Simulation summary

At the DFT (r2SCAN) level, Sr₂SiO₄ (distrontium silicate) (space group Fddd, orthorhombic) (remark: doubtful) shows a harmonic average of the effective mass of holes over crystal directions of 2.213 mₑ.
According to HISS+SOC, Sr₂LiO₂Br (space group R3̄m, rhombohedral) has a calculated direct band gap of 5.208 eV.
At the PBEsol+SOC level, TaRhCo (space group P6₃/mmc, hexagonal) shows a D(E) averaged from about 0.2 eV below to about 0.2 eV above E_F of 0.920 states/eV per atom.
At the DFT (LDA) level, Sr2Al2Si2PN5 (space group P1) (remark: doubtful: it includes the strain energy of another functional's geometry) shows an enthalpy of formation of -1.35 eV/atom.
According to hybrid DFT (HSE06), Ag₄LiI₅ (space group R3̄m, rhombohedral) has an enthalpy of formation of -0.59 eV/atom.
According to MACE-MPA-0 (machine-learned potential), MgCaO₂ (space group Pmmn, orthorhombic) has an enthalpy of formation of -2.89 eV/atom.
At the HSE06+BSE level, RbKScF5 (space group Pmmm) shows an exciton binding energy (lowest direct state) of 3.440 eV, an energy of the lowest optically active exciton of 5.656 eV and a refractive index at 589 nm including excitonic effects of 1.502.
At the SevenNet-0+D3(BJ) (machine-learned potential) level, CsRbAg₂Te₂ (space group P3̄m1, trigonal) (remark: without LO-TO splitting) shows a top zone-centre optical mode of 134 cm-1.
At the DFT (r2SCAN) level, Mg₃Hf₃NiPd₅ (space group Cmm2, orthorhombic) (under 8 GPa) (remark: without LO-TO splitting) shows a top zone-centre optical mode of 305 cm-1.
According to DFT (r2SCAN), Mn₂FeNi₉ (space group P3̄m1, trigonal) has a lowest zone-center optical phonon frequency (negative if imaginary) of 131.9 cm-1.
At the DFT (PBEsol) level, Cd₃SnSe₄ (space group I4̄2m, tetragonal) shows an enthalpy of formation of -0.43 eV/atom.
According to DFT (PBEsol), Rh₃Zn₂Sb (space group P3̄m1, trigonal) has a compression modulus of 193 GPa.